DFT results

According to r2SCAN meta-GGA, monoclinic AgAl2As5Ge2 (space group C2, #5) has a density ρ of 4.85 g/cm^3, a decomposition energy ΔEd (compound minus competing phases) of 57 meV atom⁻¹ and a cohesive energy (E_coh) of 3.44 eV per atom.

According to r2SCAN meta-GGA, the (10-10) rhombohedral Cs3Ge3Hf3O16Sb surface (space group R3m, #160) (remark: perhaps lowered by a distortion) has a surface energy γ of 0.87 J/m².

According to r2SCAN meta-GGA, trigonal C3Cl8Hf3TaV3 (space group P3m1, #156) (wavelength: 555, thickness: 200) has a lowest plasma energy ħω_p over all polarisations of 0.00 eV, an Ep,mid/Ep,max of the three principal plasma energies of 0.99, a reflectivity R(λ = 555 nm) of 17 %, a LSPR quality factor −ε′/ε″ (λ = 555 nm) of 0.00, a color coordinate L* of 49 and an a* (+ red, − green) of 3.

At the r2SCAN+rVV10 with independent particles and HSE06's gap level, monoclinic Ba6InO32Y17 (space group Pm, #6) shows an Abbe coefficient of 27.9, a difference in optical absorption threshold between polarizations of 0.63 eV, an independent-particle electronic dielectric constant of 4.06, a theoretical maximum solar cell efficiency for a film 500 nm thick of 0.8 % and an optical absorption coefficient α at 589 nm of 0.00 per μm.

At the r2SCAN with the coupling to phonons level, rhombohedral NaPd2Te3 (space group R3m, #160) shows a γ (r2SCAN) of 13.75 mJ/(mol K²).

At the rev-vdW-DF2 level, tetragonal P4Se4 (space group I-42m, #121) shows a density ρ of 3.70 g/cm^3.

According to r2SCAN meta-GGA, orthorhombic ruthenium monosilicide (space group Pnma, #62) (spin-orbit: if heavy) has a ρ(300 K) for 8 nm × 8 nm wire (r2SCAN, SOC-corrected where applicable) of 48.8 micro-ohm cm.

At the HSE06 hybrid DFT level, monoclinic calcium orthovanadate (space group P21/c, #14) shows a V/N of 16.2 A^3/atom.

At the r2SCAN meta-GGA level, rhombohedral Al2Y2Zn15 (space group R-3m, #166) shows a r2SCAN electron-phonon resistivity at 300 K in the lowest-resistivity direction of 11.68 micro-ohm cm, a resistivity ratio of the least conductive to the most conductive direction at the r2SCAN level of 1.50, a phonon-limited resistivity at 77 K from the Ziman formula (r2SCAN) of 2.48 micro-ohm cm, a phonon-limited (1/ρ)(dρ/dT) at T = 300 K from r2SCAN of 0.359 % per K, an electron momentum relaxation time at 300 K (Drude model) of 17.7 fs and a ħω_p (r²SCAN) of 4.30 eV.

At the DFT (PBEsol) level, monoclinic Cu2O11Ta4 (space group C2/c, #15) shows a density ρ of 8.21 g/cm^3 and a decomposition energy ΔEd (compound minus competing phases) of 32 meV atom⁻¹.

According to r2SCAN+rVV10, triclinic AsBiNa2S4 (space group P1, #1) has a V/N of 23.4 A^3/atom.

According to r2SCAN+U, monoclinic CrMgO7P2 (space group C2, #5) (remark: the magnetic order is undecided) has a highest magnetic moment on any atom of 3.21 Bohr magnetons, a spontaneous magnetization of 0.00 T and an energy gain of the FM state over the most stable alternative spin configuration of 0.0 meV per magnetic atom.

According to HSE06 hybrid DFT, rhombohedral Cs6Ge6Tl6Zn (space group R-3, #148) has a theoretical energy band gap of 1.04 eV.

According to r2SCAN+rVV10, monoclinic InSSb (space group C2/m, #12) has a V/N of 29.5 A^3/atom.

At the r2SCAN+rVV10 level, monoclinic calcium bismuth tantalate (space group C2/m, #12) shows a heat of formation of -2.62 eV per atom.

According to r2SCAN meta-GGA, triclinic LaMgN4NbZn (space group P1, #1) has a net spin moment of 0.00 μB/atom.

According to optB86b-vdW, rhombohedral NbP4Si2 (space group R3m, #160) has a density ρ of 3.38 g/cm^3, a decomposition energy ΔEd (compound minus competing phases) of 78 meV atom⁻¹ and a density of states at the Fermi energy of 0.38 per eV per atom.

At the r2SCAN meta-GGA level, the (11-20) hexagonal tungsten carbide surface shows an E_vac − EF of 4.68 eV. Measurements on WC (P-6m2) find a work function of 3.6 eV (Richardson value, A = 2.7 A/cm2K2, thermionic emission).

At the r2SCAN meta-GGA level, orthorhombic platinum silicide shows a product of bulk resistivity and electron mean free path of 17.1 10⁻¹⁶ Ω m², a best-axis ρλ product of 15.4 10⁻¹⁶ Ω m², a resistivity–mean free path product along the least favorable axis of 19.2 10⁻¹⁶ Ω m² and a current spin polarisation (positive for majority spin) of 0.00 %.

According to r2SCAN meta-GGA, orthorhombic O5SiW (space group Pnma, #62) has a net spin moment of 0.00 μB/atom.

According to r2SCAN meta-GGA, hexagonal B4Mg3Si (space group P-6m2, #187) has a heat of formation of -0.09 eV per atom.

At the r2SCAN+rVV10 level, monoclinic Al3F12MgNO (space group Cm, #8) shows a V/N of 13.1 A^3/atom.

At the Boltzmann equation in PET-MAD, on a structure that the potential relaxed and DFT didn't level, monoclinic Nb2SiTe4 (space group P21/c, #14) (temperature: 300) shows a Tr(κL)/3 at 300 K (BTE, ML interatomic potential) of 8.46 W/m·K, an average isotopically pure lattice thermal conductivity at 300 K (BTE, machine-learning potential) of 8.58 W/m·K, an average phonon linewidth-to-frequency ratio at 300 K from the Boltzmann transport equation with a machine-learned interatomic potential of 1.27 %, a ratio of coherences' conductivity κC to total lattice thermal conductivity at 300 K (Boltzmann equation, machine-learned force field) of 0.98 %, a four-phonon scattering fraction for heat-carrying phonons at 300 K (BTE, MLIP) of 4.5 % and a phonon mean free path at 50% cumulative lattice thermal conductivity at 300 K (BTE, machine-learning potential) of 93.7 nm.

At the r2SCAN meta-GGA level, the (211) tetragonal BeGeOs surface (space group I4mm, #107) (remark: may be polar) shows a surface energy γ of 2.21 J/m².